We ran DFT (r2SCAN) on BaTiO3 (BTO) in P63/mmc and found that its computed band gap is 2.24 eV. Experimentally, BaTiO3 (perovskite, P4mm) has a band gap of 3.3 eV (approximate). We ran hybrid DFT (HSE06) on Cd2 Li3 Nb1 S8 Zn2 in P-4 and found that its computed band gap is 2.24 eV. We ran DD-RSH-CAM with spin-orbit coupling on Sc1 Se2 Tl1 in R-3m and found that its computed band gap is 0.97 eV. When Ag2O (silver(I) oxide) in Ibam is calculated with DFT (r2SCAN), the computed band gap is 0.30 eV. Experiment gives Ag2O (Pn-3m) a band gap of 1.46 eV (p-type). When Ge16 O48 Ti7 W1 in P1 is calculated with hybrid DFT (HSE06), the computed band gap is 1.61 eV. When S3 Sb1 Sc1 in Pnma is calculated with evGW0, the computed band gap is 2.53 eV. When Hf2 O8 V1 Y1 in I-42m is calculated with DFT (r2SCAN), the computed band gap is 2.84 eV. We ran hybrid DFT (HSE06) on Be3Al4As4Te3 in P63 and found that its computed band gap is 2.53 eV.